LaAuO3 [Pm-3m, No. 221] by r²SCAN+rVV10 -> ΔE_f -1.66 eV per atom
AcAuTeO6 [P312, No. 149] by HSE06 hybrid DFT (remark: doubtful: a missing or small moment may come from starting with too little spin, or none) -> calculated electronic band gap 0.00 eV
Al3Ga2P2As3 [Cm] by r2SCAN meta-GGA -> directional harmonic mean hole mass ⟨1/m_h*⟩⁻¹ 0.281 mₑ
ZnInGaSe3Te [P1, No. 1], -2.4% uniaxial strain along [100] by r2SCAN meta-GGA -> directional harmonic mean hole mass ⟨1/m_h*⟩⁻¹ 0.310 mₑ, strain energy E_s 1.794 meV atom⁻¹, uniaxial stress (+ tensile, − compressive) -0.808 GPa
Sr3MnN3 [Cmcm] by MACE-MPA-0 (machine-learned potential) (remark: without LO-TO splitting) -> highest phonon wavenumber at q = 0 (without LO–TO splitting) 564 1/cm
Nb2W3TiC6 [P4mm, No. 99] by PET-OMat-S (machine-learned potential) -> frequency of the lowest Γ-point optical mode (negative values denote imaginary frequencies) 71.85 1/cm
CrNi3 [Pmmm] by MEAM (force field) -> V/N 11.1 Å³ per atom
GaAl7P2As6 [Pm, No. 6] by DFT-LDA -> directional harmonic mean hole mass ⟨1/m_h*⟩⁻¹ 0.239 mₑ